Computed values

Crystal & Space group & Case & Functional & Remark & Result \\
\hline
V_O in low-density a-InGaZnO$_{4}$ (5.53 g/cm³) & - & number of atoms: 168, sample index: 2 & HISS + transition-state theory with r2SCAN prefactors & a learned potential made the glass; not checked against measurements & log10 D (cm²/s) at 100 °C, E$_{F}$ at the CBM, with trapping in charge state 0 -29.3; log10 D (cm²/s) at 200 °C, E$_{F}$ at the CBM, with trapping in charge state 0 -23.1; log10 D (cm²/s) at 300 °C, E$_{F}$ at the CBM, with trapping in charge state 0 -19.0; log10 D (cm²/s) at 400 °C, E$_{F}$ at the CBM, with trapping in charge state 0 -16.1 \\
α-aluminium oxide & - & aluminum vacancy, charge -2, spin 1/2, about C1 symmetry, nucleus: Al with 6 O at 1.91 to 1.93 Å, part of the defect, 3.76 Å from the atom with the most spin & PBEsol on HSE06 geometries & the isotropic part lacks core polarization & ²⁷Al Fermi contact coupling A$_{iso}$ -0.77 MHz; b(²⁷Al) = (A$_{∥}$ − A$_{iso}$)/2 0.27 MHz \\
Zr5Pt3 & P63/mcm & r2SCAN structure & HSE06 + Boltzmann transport with a constant relaxation time & the same calculation in r2SCAN missed its lab check on Hall coefficients for a constant mean free path; may not be converged; so anisotropic that a polycrystal's value can lie far from the mean & weak-field ordinary Hall coefficient at 295 K with the magnetic field along the a axis 0.461 ×10⁻¹⁰ m³/C; ordinary weak-field Hall coefficient at 295 K with the field along the c axis (negative for electron-like carriers) -14.8 ×10⁻¹⁰ m³/C; ordinary Hall coefficient R$_{0}$ in the weak-field limit at 295 K, averaged over directions (negative for electron-like carriers) -4.62 ×10⁻¹⁰ m³/C \\
3-atom Ir cluster on CH$_{3}$-terminated Si(111), with one CH$_{3}$ per top-layer Si atom & - & lowest-energy geometry found, no chemical reaction with the support & rev-vdW-DF2 & the same calculation in r2SCAN+rVV10 missed its lab check; may include a change of the surface itself; an atom lies within the surface; includes the cost of raising sunken adatoms to the surface; rests on an intact structure that is metastable against reacting with the surface & E$_{b}$ = [n E$_{adatom}$/slab − E$_{cluster}$/slab − (n − 1) E$_{slab}$]/n -0.45 eV; single-atom removal energy, referenced to an isolated adatom on the surface 0.88 eV \\
amorphous Si$_{3}$N$_{4}$ with surface densities of 4.3 NH$_{2}$ and 4.3 NH per nm² & - & bis(ethylcyclopentadienyl)ruthenium adsorbed on a full inhibitor layer of hexafluoroacetylacetone (enol) (bound by Hhfac + NH2* → C5HO2F6* + NH3; 1.7 per nm²), less one molecule per cell,, 1.16 nm² supercell & transition-state theory on r2SCAN+rVV10 & not checked against measurements; one patch of a glass that a learned potential made; the slab has a lower form; with estimated vibrations & Arrhenius parameter E$_{a}$ of molecular desorption at 250 °C 1.12 eV; log10 of the frequency factor for molecular desorption in s⁻¹ at 250 °C 18.2; base-10 logarithm of the rate constant for desorption of the intact molecule in s⁻¹ at 150 °C 4.9; base-10 logarithm of the rate constant for desorption of the intact molecule in s⁻¹ at 250 °C 7.4; base-10 logarithm of the rate constant for desorption of the intact molecule in s⁻¹ at 350 °C 9.2 \\
gas-phase reaction BI → B + I & - & - & ωB97M-V//PBE0-D3(BJ) & not checked against measurements & DH_298 (bond dissociation enthalpy) 322.2 kJ mol⁻¹; reaction Gibbs free energy at 298 K and 1 bar 292 kJ mol⁻¹; reaction Gibbs free energy at 500 K and 1 bar 271 kJ mol⁻¹; reaction Gibbs free energy at 700 K and 1 bar 250 kJ mol⁻¹ \\
bare Co(0001) & - & surface Co atom (bonded to 9 Co, and to 2 C of the adsorbate; 0.1 Å above the adsorbate-free surface's top heavy atom; one of 2 alike) beside reacted PhSH (split into C6H5S (on Co) and H (on Co)), coverage 1.19 per nm² & r2SCAN+rVV10 & other products may be lower & shortest Co-Co bond distance 2.44 Å; longest Co–Co bond 2.58 Å; shortest Co(surface)–C(adsorbate) bond length 2.04 Å; d$_{max}$(Co–C) to the adsorbate 2.36 Å \\
monoclinic HfO2 & P21/c & Sn on Hf's site next to a vacancy of O, on the O site with 3 Hf neighbours at a mean 2.08 Å, net spin 0 μB at charge +2 and 1 μB at charge +1, in a metastable form at charge +1 & r²SCAN & one charge is never the lowest (negative U); the host also self-traps holes; such values missed their lab check & full width at half maximum of the emission band at 0 K for hole capture at charge +1 0.53 eV \\
gaseous IrCp(C2H4) & - & name: (cyclopentadienyl)(ethylene)iridium & binary-encounter-Bethe (BEB) theory on Hartree-Fock orbitals with an ωB97M-V threshold & not checked against measurements; Hartree-Fock's electronic state may differ from DFT's & k$_{iz}$ (Maxwellian, T$_{e}$ = 2 eV) 1.3e-15 m³/s; k$_{iz}$ (Maxwellian, T$_{e}$ = 3 eV) 7.3e-15 m³/s; k$_{iz}$ (Maxwellian, T$_{e}$ = 5 eV) 3.7e-14 m³/s; k$_{iz}$ (Maxwellian, T$_{e}$ = 10 eV) 1.7e-13 m³/s \\
bare Cu(111) & - & (cyclopentadienyl)tris(dimethylamido)hafnium adsorbed on a full inhibitor layer of butyl(dimethylamino)dimethylsilane (bound by SiMe2(nBu)(NMe2) → SiC8H20N* + ½ H2; 1.3 per nm²), 1.48 nm² cell & r2SCAN+rVV10 & - & closest H···H contact between the adsorbed molecule and the inhibitor layer 2.22 Å; precursor Hf height above the top non-hydrogen atom of the undisturbed layer 1.8 Å; net Bader charge of the adsorbed molecule -0.01 e \\
the reaction TiI4* + Al* → TiI3* + AlI* on Al-terminated Al3Ti(110) & - & - & optB88-vdW//rev-vdW-DF2 & this method puts whole depositions too far uphill & reaction energy relative to isolated adsorbed species, without coadsorbate interactions -0.23 eV \\
amorphous In-Ga-Zn oxide (In:Ga:Zn = 2:1:2) & - & 12 O atoms (those within 4 Å of the defect) at an O vacancy (charge 0; the missing O was bonded to 1 In, 1 Ga and 1 Zn; nearest metals Ga at 1.6 Å, Zn at 1.6 Å, In at 2.0 Å, In at 3.5 Å and Ga at 3.6 Å) & r²SCAN & not checked against measurements; a learned potential made the glass & average initial-state O 1s core-level binding energy shift relative to the same atoms in the defect-free structure 0.04 eV \\